DFT results

CaInGa₂ (Cmcm) was studied in DFT-HSE06, where its density of states within about 0.2 eV of the Fermi level equals 0.304 states/eV per atom.
Cu₃Si (I4/mmm) was studied in HSE12, where its density of states within about 0.2 eV of the Fermi level equals 0.176 states/eV per atom and its mean Fermi velocity equals 11.26 10⁵ m/s.
Ti₂Cu₂C (R3̄m) (at the lattice parameters of Ti₂Au₂C) was studied in LAK, where its density of states within about 0.2 eV of the Fermi level equals 0.506 states/eV per atom.
Within DFT (LDA), PtRhAl2 (I-4m2) (on the lattice of PtNiAl2) is found to have a density of states within about 0.2 eV of the Fermi level of 0.424 states/eV per atom and a mean Fermi velocity of 5.807 10⁵ m/s.
Within DFT-HSE06, BaZnAgGe₂ (I4̄m2) is found to have a density of states within about 0.2 eV of the Fermi level of 0.233 states/eV per atom.
Within DFT-HSE06, MoCu3 (Pmmn) (on the lattice of MoNi3) is found to have a density of states within about 0.2 eV of the Fermi level of 0.454 states/eV per atom.
TiGe (P2₁3) was studied in DFT-HSE06, where its density of states within about 0.2 eV of the Fermi level equals 0.677 states/eV per atom.
Within DFT-PBEsol, ZrRuAl2 (Cmcm) is found to have a density of states within about 0.2 eV of the Fermi level of 0.884 states/eV per atom.
Within DFT-r2SCAN, Gd₂BiO₂ (I4/mmm) ((001) biaxial strain, ε = +1%) is found to have a density of states within about 0.2 eV of the Fermi level of 0.130 states/eV per atom, a spin polarisation near the Fermi level of -3.06 %, a largest spin moment on one atom of 6.917 μB, an energy relative to the unstrained cell of 2.290 meV/atom and a mean in-plane stress, positive in tension of 1.728 GPa.
Within DFT-r2SCAN, TaIr (Cmmm) (at the lattice parameters of VIr) is found to have a density of states within about 0.2 eV of the Fermi level of 0.641 states/eV per atom and a mean Fermi velocity of 3.954 10⁵ m/s.
Within r2SCAN+D3(BJ), LaYGaZn (F-43m) is found to have a density of states within about 0.2 eV of the Fermi level of 0.756 states/eV per atom and a mean Fermi velocity of 3.261 10⁵ m/s.
Within DFT-r2SCAN, SiAs (I4mm) (on the lattice of GeAs) is found to have a density of states within about 0.2 eV of the Fermi level of 0.217 states/eV per atom, a mean Fermi velocity of 14.62 10⁵ m/s, a Drude plasma energy (mean over directions) of 7.651 eV, a Drude plasma energy (in the basal plane) of 9.170 eV, a Drude plasma energy (along c) of 2.723 eV and a resistivity times mean free path, ρλ (mean over directions) of 12.20 10⁻¹⁶ Ω m².
Co₃Si₂ (R3̄m) was studied in optPBE-vdW, where its density of states within about 0.2 eV of the Fermi level equals 1.015 states/eV per atom, its spin polarisation near the Fermi level equals -33.73 % and its largest spin moment on one atom equals 0.242 μB.
Within DFT-HSE06, ZrNi₂Cu₃ (P6/mmm) is found to have a density of states within about 0.2 eV of the Fermi level of 0.413 states/eV per atom.
Within DFT-PBEsol, HfAuMg2 (F-43m) is found to have a density of states within about 0.2 eV of the Fermi level of 0.458 states/eV per atom.
Within r2SCAN+D3(BJ), ordered Nb₀.₅Ta₀.₅ (Cmmm) (at the lattice parameters of NbMo) is found to have a density of states within about 0.2 eV of the Fermi level of 1.229 states/eV per atom, a mean Fermi velocity of 6.004 10⁵ m/s, a Drude plasma energy (mean over directions) of 9.550 eV and a resistivity times mean free path, ρλ (mean over directions) of 3.955 10⁻¹⁶ Ω m².
Within DFT-HSE06, V₄ZnC₂S (P6̄m2) is found to have a density of states within about 0.2 eV of the Fermi level of 0.494 states/eV per atom.
Within optB88-vdW, Cr5Ta (P6/mmm) is found to have a density of states within about 0.2 eV of the Fermi level of 0.860 states/eV per atom.
Within rSCAN, Ti₃In (I4/mmm) is found to have a density of states within about 0.2 eV of the Fermi level of 0.816 states/eV per atom and a mean Fermi velocity of 2.684 10⁵ m/s.
Within DFT-PBEsol, LuMo₅ (P4/mmm) is found to have a density of states within about 0.2 eV of the Fermi level of 0.744 states/eV per atom.
Within r2SCAN-L, TaNi₂Si₂ (I4/mmm) (10 GPa) is found to have a density of states within about 0.2 eV of the Fermi level of 0.484 states/eV per atom.
NiTe₂ (Pnnm) was studied in OFR2, where its density of states within about 0.2 eV of the Fermi level equals 0.615 states/eV per atom.
Zr₂N₂Te (P6₃/mmc) ((0001) biaxial strain, ε = +1%) was studied in r2SCAN+rVV10, where its density of states within about 0.2 eV of the Fermi level equals 0.078 states/eV per atom, its energy relative to the unstrained cell equals 3.004 meV/atom and its mean in-plane stress, positive in tension equals 2.818 GPa.
CaGeN (P4/nmm) (+3% uniaxial strain along [001]) was studied in HISS, where its density of states within about 0.2 eV of the Fermi level equals 0.138 states/eV per atom, its energy relative to the unstrained cell equals 11.17 meV/atom and its uniaxial stress, positive in tension equals 7.243 GPa.
Ga₂AlAsSb₂ (P3m1) (uniaxially strained by +1.5% along [0001]) was studied in BEEF-vdW, where its density of states within about 0.2 eV of the Fermi level equals 0.042 states/eV per atom, its energy relative to the unstrained cell equals 1.744 meV/atom and its uniaxial stress, positive in tension equals 1.363 GPa.
famatinite-type Cu₃AsSe₄ (shear strain of +4.5% between the [110] and [001] directions) was studied in MS-B86bl, where its density of states within about 0.2 eV of the Fermi level equals 0.276 states/eV per atom.
Within DFT-HSE06, WTa (Fd3̄m) is found to have a density of states within about 0.2 eV of the Fermi level of 0.643 states/eV per atom.
TiSnO (P3m1) was studied in DFT (LDA), where its density of states within about 0.2 eV of the Fermi level equals 0.484 states/eV per atom and its mean Fermi velocity equals 3.940 10⁵ m/s.
Within DFT-PBEsol, Zr2PtPdSi2 (P-6m2) is found to have a density of states within about 0.2 eV of the Fermi level of 0.762 states/eV per atom, a shear modulus (Hill average) of 50.49 GPa, a Young's modulus (Hill average) of 135.9 GPa, an elastic constant C11 of 311.8 GPa, an elastic constant C12 of 143.9 GPa and an elastic constant C13 of 146.1 GPa.
Within PBEsol+SOC, Zr₂NiAg (Fm3̄m) is found to have a density of states within about 0.2 eV of the Fermi level of 1.345 states/eV per atom.
Within rSCAN, WC-type MoP ((112̄0) biaxial strain, ε = +1.5%) is found to have a density of states within about 0.2 eV of the Fermi level of 0.386 states/eV per atom and a mean Fermi velocity of 6.257 10⁵ m/s.
Within PBEsol+SOC, FeSb2 (I4/mcm) is found to have a density of states within about 0.2 eV of the Fermi level of 0.938 states/eV per atom, a largest spin moment on one atom of 2.013 μB and a largest orbital moment on one atom, in size of 0.099 μB.